(110)-oriented rocksalt mercury(II) selenide surface [Fm-3m], terminated by half a plane of HgSe, with HgSe beneath / r²SCAN / work function Φ 4.92 eV
(210)-oriented tetragonal Ta3Ru5B2 surface [P4/mbm], terminated by 2 B (out of Ru2B2), with Ru beneath / r²SCAN / work function Φ 4.74 eV
(010)-oriented monoclinic Dy5S7 surface [C2/m], Dy5S7-terminated, with Dy5S7 beneath / r²SCAN / work function Φ 3.45 eV
(001)-oriented orthorhombic La3Rh4Ga2Si2 surface [Immm], Ga-terminated, with Rh beneath / r²SCAN / work function Φ 3.94 eV
(110)-oriented monoclinic Ca2Pt2Al surface [C2/c], Ca-terminated, with Pt beneath / r²SCAN / work function Φ 2.50 eV
TaNb4 [I4/m], (100) surface, ending in Nb over Nb and Ta / r²SCAN / work function Φ 3.96 eV
florenskyite (TiFeP), (001) facet, Fe-terminated, with P beneath / r²SCAN / work function Φ 4.15 eV
(110)-oriented cubic yttrium platinum antimonide surface [F-43m], YPtSb-terminated, with YPtSb beneath / r²SCAN / work function Φ 3.61 eV
(210)-oriented cubic Ti3VN4 surface [Pm-3m], terminated by TiN (out of TiVN2), with Ti2N2 beneath / r²SCAN / work function Φ 3.07 eV
CaV4O6 [Cmcm], (001) surface, ending in CaO over O / r²SCAN / work function Φ 1.49 eV
(10-10)-oriented hexagonal CrRhAs surface [P-62m], CrRhAs-terminated, with Rh beneath / r²SCAN / work function Φ 4.64 eV
(111)-oriented cubic Ru2MnSn surface [Fm-3m], terminated by half a plane of Ru, with Mn beneath / r²SCAN / work function Φ 4.16 eV